Computed values

| crystal | space group | case | functional | remark | result |
|---|---|---|---|---|---|
| gallium arsenide | - | Be-Si pair (Be_Ga–Si_Ga), lowest-energy configuration for each charge state | DD-r²SCAN | - | relaxation volume (charge 0) -15.4 Å³; slope of the formation energy with tensile biaxial strain in the (001) plane (charge 0, minimum over orientations) 82 meV/%; slope of the formation energy with tensile biaxial strain in the (001) plane (charge 0, maximum over orientations) 83 meV/%; slope of the formation energy with tensile strain under uniaxial stress along [110] (charge 0) 41 meV/% |
| one Zr atom on free-standing monolayer GaS with one S vacancy in the upper face | - | - | r²SCAN+rVV10 | not checked against measurements; may not be converged; a trap on the path costs more to leave; from below, a trap on the path costs more to leave; leaving the opening costs more | barrier to pass through the sheet from where it lands (from above) 1.37 eV; barrier to pass through the sheet from where it lands (from below) 0.20 eV |
| pristine Cu(100) | - | surface Cu atom (bonded to 9 Cu, and to N of the adsorbate; 0.3 Å above the adsorbate-free surface's top heavy atom; one of 2 alike) beside intact adsorbed HfCp(NMe2)3, adsorbate coverage of 0.99 per nm² | RPBE ΔSCF on r²SCAN+rVV10 geometries | its lab check passed, but had no case like this | core-level Cu 2p3/2 binding energy (from the Fermi level, calibrated to one measured line) 932.51 eV; core-level Cu 2p3/2 binding-energy shift (relative to the substrate's own line) -0.30 eV |
| Ta2C | P-3m1 | Os migration by the vacancy mechanism, on Ta's site, paired with a vacancy of Ta | optB86b-vdW on r²SCAN geometries | the same calculation in r2SCAN missed its lab check | activation energy of diffusion at a fixed vacancy concentration 2.77 eV |
| HfO2/SiO2 (IL)/Si(110) | - | Hf atom (bonded to 6 O at 1.96 to 2.15 Å; 5.2 Å from the defect's centre; 1.3 Å into the amorphous HfO2 from the SiO2/HfO2 interface nearest the channel's lower face) at interstitial H (charge +1; 0.2 Å into the amorphous SiO2 from the SiO2/HfO2 interface nearest the channel's lower face) in a stack | hybrid DFT (HSE06) | one small model of the interface | intrinsic-atomic-orbital (IAO) charge of Hf (ground state) 1.58 e |
| (OH + H)/Ge(100)-(2×1) (one pair per dimer, all OH on one side of the row) | - | Al atom (in AlCl2; bonded to 2 Cl, and to 2 O of the surface) of the adsorbed product of the step O-H* + AlCl3 → O-AlCl2* + HCl, adsorbate coverage of 0.78 per nm² | r²SCAN ΔSCF on r²SCAN+rVV10 geometries | not checked against measurements; the product may have lower forms | core-level Al 2p3/2 binding-energy shift (relative to Al bonded to 3 Cl in gaseous AlCl3) -3.59 eV; initial-state part of the Al 2p3/2 shift (relative to Al bonded to 3 Cl in gaseous AlCl3) -2.04 eV; final-state (screening) part of the Al 2p3/2 shift (relative to Al bonded to 3 Cl in gaseous AlCl3) -1.55 eV |
| corundum-type gallium oxide | - | Mn at an interstitial site | hybrid DFT (HSE06) | a lower state may be missing; a further charge may be stable; this method missed its lab check | highest stable charge 4 e; lowest stable charge 0.00 e |
| uncoated NiAl(110) substrate | - | ordered monolayer of the amine C12H27N (R-NH2 → RNH2*, R = dodecyl) | r²SCAN+rVV10 on rev-vdW-DF2 geometries | not checked against measurements; a small difference, which magnifies errors | reaction energy per added molecule (on going from 3.46 to 4.33 per nm², negative if favourable) -1.3 eV |
| aqueous cleavage of the Ge-O bond in Ge(GeH3)(OH)2-OGeH3 (cluster model of germanium's native oxide) by H3PO4 | - | 3 added explicit waters, c(etchant) = 1 mol/L, along the associative path | ωB97M-V/SMD//B3LYP-D4 | this method missed its lab check; the change with temperature is unreliable | Gibbs energy barrier at 80 °C (largest rise from the reactants or any minimum reached first) 60.4 kJ/mol; log10 of the Eyring rate per bond in s⁻¹ (80 °C, 1 mol/L of etchant) 3.9; Gibbs energy barrier at 160 °C (largest rise from the reactants or any minimum reached first) 78.9 kJ/mol; log10 of the Eyring rate per bond in s⁻¹ (160 °C, 1 mol/L of etchant) 3.4 |
| Ga on As's site near the interface of Al2O3 on In0.5Ga0.5As(110) | - | 3.1 Å into the In0.5Ga0.5As from interface 1, the upper (110) face of In0.5Ga0.5As against Al2O3, at a site bonded to 2 Ga + 2 In | HISS | one site in one model; a metastable level in HSE06; the same calculation in HSE06 missed its lab check | transition level above valence band of In0.5Ga0.5As (+2/+1) 0.28 eV |
| amorphous oxide of In and Zn in the atomic ratio 1:3 | - | O atom (bonded to 1 In and 3 Zn; 2.79 Å from the defect) at an O vacancy holding one H (charge -1; as H on metal; the missing O was bonded to 2 In and 1 Zn; nearest metals Zn at 1.9 Å, In at 2.1 Å, In at 2.2 Å, Zn at 2.6 Å and Zn at 2.9 Å) | DFT (r2SCAN) | not checked against measurements; a learned potential made the glass; it may ionize in a larger cell; metals trap two of the electrons, and in HSE06 such forms are almost never as stable as charge +1; without the cell's charged background, about 0.2 eV higher per unit of positive charge; with the core hole its sign may differ | initial-state O 1s binding-energy shift (relative to its element's mean in the defect-free film) -0.06 eV; initial-state O 1s binding-energy shift (relative to the same atom without the defect) -0.08 eV |
| six-coordinated surface site of ScF3(100) | - | reaction Sc* + 3 F* + 2 H(Me2amd)(g) → Sc vacancy + ScF(Me2amd)2(g) + 2 HF(g) (Me2amd = N,N'-dimethylacetamidinate) at a top Sc atom (originally bonded to 6 F), surface unit cell of 1.62 nm² | RPBE//r²SCAN+rVV10 | r2SCAN+rVV10 missed its lab check on which materials etch; includes a rearrangement of the surface; the vacancy's form may be peculiar to r2SCAN+rVV10 | overall reaction energy per atom removed 5.04 eV |
| near-interface V_O, monoclinic ZrO2(001) on amorphous SiO2 | - | interface 2, 0.5 Å deep in monoclinic ZrO2, coordination 1 Si + 2 Zr | hybrid DFT (HSE06) | one site in one model | net spin moment (charge state +1) 1 μB; shortest distance across the vacancy, Si-Zr (charge state +1) 3.55 Å; largest Hirshfeld spin of one atom, on Zr (charge state +1) 0.35 μB |
| gallium antimonide | - | substitutional Ti on the Ga site, lowest-energy configuration for each charge state | DD-r²SCAN | not checked against measurements | lowest principal value of the elastic dipole (positive if it expands the crystal) (charge 0) 2.3 eV; middle principal value of the elastic dipole (positive if it expands the crystal) (charge 0) 2.3 eV; highest principal value of the elastic dipole (positive if it expands the crystal) (charge 0) 3.8 eV |
| β-silicon nitride | - | C-Ge pair (C_Si–Ge_Si), charge +1, spin 1/2, about C1 symmetry, nucleus: Si with 4 N at 1.73 Å, 1.73 Å from the atom with the most spin | hybrid DFT (HSE06) | the isotropic part lacks core polarization | isotropic ²⁹Si hyperfine coupling a 31.8 MHz; axial ²⁹Si hyperfine coupling b (A∥ = a + 2b) 0.55 MHz |
| supported Ni3 cluster on low-cristobalite SiO2(101) covered with OSiMe3 at 2.4 groups/nm² and OH at 2.4 groups/nm² | - | lowest total energy among the structures sampled, no cluster-surface reaction | rev-vdW-DF2 | the same calculation in r2SCAN+rVV10 missed its lab check; an atom lies within the surface; rests on an intact structure that is metastable against reacting with the surface | energy per atom relative to the bulk metal 2.42 eV |